Computed values

r²SCAN predicts that copper at the coincidence-lattice interface of iridium (111) with the titanium-terminated (111) face of TiN (one solute atom per 1.02 nm², matched at 16:13 surface cells, rotated by 13.9°, TiN strained by 0.8% and 0.8%) (remark: not checked against measurements; an idealized interface, with no sites tried inside the TiN) has a segregation energy from a substitutional site in bulk Ir (negative if bound) (most stable site) of -0.28 eV.

r²SCAN predicts that S at the Σ11 (113)[1-10] symmetric tilt grain boundary in fcc Ir (substituting for Ir 1.1 Å from the boundary plane, one solute atom per 0.86 nm²) (remark: this method missed its lab check) has a segregation energy from a substitutional site in bulk Ir (negative if bound) of -0.90 eV.

PBEsol predicts that interfacial Cl in the Ir(111)/Si3N4(0001) coincidence interface (beta polymorph of Si3N4) (one solute atom per 1.60 nm², matched at 25:3 surface cells, rotated by 30°, Si3N4 strained by 3.2% and 3.2%) (remark: not checked against measurements; an idealized interface, with no sites tried inside the Si3N4) has a segregation energy from a substitutional site in bulk Ir (negative if bound) (most stable site) of -4.24 eV.

r²SCAN predicts that P at the coincidence interface of Ir(111) with bcc Ta(110) (substituting on the most open Ir site, one solute atom per 0.77 nm², matched at 6:5 surface cells, rotated by 19.5°, Ta strained by 0.8% and -1.3%) (remark: not checked against measurements; an idealized interface, with no sites tried inside the Ta) has a segregation energy from a substitutional site in bulk Ir (negative if bound) of -0.99 eV.

PBEsol gives Cl at the Ir(111)/α-quartz SiO2(0001) coincidence interface with O-terminated SiO2 (one solute atom per 0.83 nm², matched at 13:4 surface cells, rotated by 13.9°, SiO2 strained by -0.4% and -0.4%) (remark: not checked against measurements; an idealized interface, with no sites tried inside the SiO2; the partner has distorted) a segregation energy from a substitutional site in bulk Ir (negative if bound) (most stable site) of -4.00 eV.

PBEsol predicts that Al segregant at the Ta-terminated Ir(111)/WC-type TaN(0001) coincidence interface (one solute atom per 1.02 nm², matched at 16:13 surface cells, rotated by 13.9°, TaN strained by 2.7% and 2.7%) (remark: not checked against measurements; an idealized interface, with no sites tried inside the TaN) has a segregation energy from a substitutional site in bulk Ir (negative if bound) (most stable site) of -0.09 eV.

r²SCAN predicts that Ir(111)/Ru(0001) (coherent interface, interfacial solute: O) (most stable interstitial site, one solute atom per 0.77 nm², matched at 1:1 surface cells, rotated by 0°, Ru strained by 0.5% and 0.5%) (remark: not checked against measurements; an idealized interface, with no sites tried inside the Ru) has a segregation energy from a substitutional site in bulk Ir (negative if bound) of -0.48 eV.

r²SCAN predicts that P at the coincidence heterointerface of Ir(111) on Si-terminated 3C-SiC(111) (one solute atom per 0.77 nm², matched at 4:3 surface cells, rotated by 30°, SiC strained by 1.9% and 1.9%) (remark: not checked against measurements; an idealized interface, with no sites tried inside the SiC) has a segregation energy from a substitutional site in bulk Ir (negative if bound) (most stable site) of -1.48 eV.